antiperovskite Ca3SnO (Pm-3m), -1.5% biaxial strain in the (001) plane by MACE-MPA-0+D3(BJ) (machine-learned potential) => energy relative to the unstrained structure 3.720 meV per atom, avg. in-plane stress (+ = tension) -1.814 GPa
GaAlAs2 (Ima2, orthorhombic) by PBE0@PBE => calculated band gap 2.39 eV
GST (Cm, monoclinic), uniaxially strained by +2.4% along [010] by HSEsol => calculated band gap 0.00 eV [expt.: unstrained Ge2Sb2Te5 (hexagonal, P-3m1): optical gap 0.5 eV]
LiAuB2C2 (P-3m1) by MACE-MPA-0 (machine-learned potential) (remark: doubtful: it relaxed to a cell whose proportions differ from the given one's by over 8%) => lowest q = 0 optical phonon frequency ν_opt (minus sign if imaginary) 17.08 cm-1
Zn2SeTe (P3m1, trigonal) by MACE-MPA-0 (machine-learned potential) => bulk modulus B 49 GPa
PtNi3Ge2Si2 (P4mm, tetragonal), biaxially strained by -1% in the (001) plane by GGA-PBEsol => D(E) averaged from about 0.2 eV below to about 0.2 eV above EF 0.324 states/eV per atom
Ta3NbV2N6 (P321, trigonal), biaxially strained by +0.8% in the (0001) plane by PET-OMat-S (machine-learned potential) => energy relative to the unstrained structure 2.738 meV per atom, avg. in-plane stress (+ = tension) 4.882 GPa
In4Te2SeS (I-4m2), +1.5% biaxial strain in the (001) plane by GGA-PBEsol => unit-cell parameter a 6.061 Å, lattice constant c 11.71 Å, crystallographic density Dx 6.372 g/cm^3, mean nearest-neighbor separation 2.837 Å, min. Te–1NN distance 3.033 Å, longest Te bond length in the first coordination shell 3.132 Å
SnMgO2 (P4mm, tetragonal) by optB88-vdW (remark: doubtful) => directionally averaged hole effective mass (harmonic mean) 1.742 mₑ
TiWRu3Ni3 (Pmm2, orthorhombic) by PET-OMat-S (machine-learned potential) => bulk modulus B 239 GPa
Zr2Br5Cl3 (P1, triclinic), biaxially strained by +1.2% in the (010) plane by PBE+D3(BJ) (remark: doubtful) => me* 3.20 mₑ
BiPN2F2, 2D sheet by PBE+D3 => calculated smallest direct gap 2.517 eV